Calculated properties

We ran r²SCAN on a (10-10)-oriented surface of Y3PTe2 (No. 164) (14.3 Å film) and found that its surface energy γ is 1.08 J/m2.
When K2LiAg3V2O8 (No. 81) is calculated with optB88-vdW (remark: doubtful: it includes the strain energy of another functional's geometry), the alloy formation enthalpy from the I-42m parent compounds KAg2VO4 and KLi2VO4 is 2.232 meV/atom.
When substitutional rhenium on the tungsten site (next to 8 V and 6 W) in TaV2W3 (No. 123) (1 in 12) is calculated with r²SCAN+D3(BJ)-ATM, the near-Fermi-level density of states (DOS, window half-width ≈ 0.4 eV) is 0.727 states/eV per atom.
When In3GaP2As2 (R3m) is calculated with PBEsol+D3(BJ), the calculated E_LUMO − E_HOMO is 0.000 eV.
When substitutional arsenic on the tellurium site in CdI2-type HfTe2 (1 in 18) is calculated with rev-vdW-DF2, the substitution energy E_sub is 0.68 eV.
We ran r²SCAN on the (100) surface of CdZn2O3 (I-4m2) (6.6 Å film) and found that its ionization potential is 5.82 eV.
We ran DD-RSH-CAM on a neutral Na vacancy in NaBiTi2O6 (P4mm) (40-atom cell) (remark: doubtful) and found that its cell spin magnetic moment is 0.250 μ_B and its largest single-site spin moment (m_max) is 0.057 μ_B.
When the (010) surface of Sr6SeTe5 (C2/m) (20.8 Å film) is calculated with GGA-PBEsol, the EA is 2.94 eV.
We ran HSE on substitutional antimony on the selenium site (next to 1 Bi and 3 In) in In2BiSe4 (No. 74) (1 in 16) and found that its near-Fermi-level density of states (DOS, window half-width ≈ 0.4 eV) is 0.189 states/eV per atom.
When a neutral vacancy on the arsenic sublattice (next to 4 Al) in InAl5N4As2 (No. 146) (48-atom cell, from the pure elements) is calculated with SCAN (remark: doubtful: it includes the strain energy of another functional's geometry), the E_f is 3.26 eV.
We ran GGA-PBEsol on Mg4IrPtSi2 (No. 187) and found that its volume is 16.6 Å3/atom.
When neutral tin on the cadmium site in CdSnGe2O7 (No. 74) (44-atom cell) is calculated with HSE, the average outward movement of the atoms coordinating the defect site is 0.051 angstrom and the maximum host-atom displacement is 0.093 angstrom.
When Pd2Ni3GeSi3 (No. 38) is calculated with WC, the volume is 12.9 Å3/atom.
We ran r²SCAN-L on W2S3Te (No. 8) and found that its effective mass of electrons is 0.54 m_e.
We ran r²SCAN on a (100)-oriented surface of NbW (No. 129) (11.3 Å film) and found that its near-Fermi-level density of states (DOS, window half-width ≈ 0.2 eV) is 0.780 states/eV per atom.
When a neutral vacancy on the oxygen sublattice (site 2 of 2) in KNa2PO3S (No. 8) (32-atom cell) is calculated with HSE, the average outward movement of the atoms coordinating the defect site is -0.161 angstrom and the maximum host-atom displacement is 0.282 angstrom.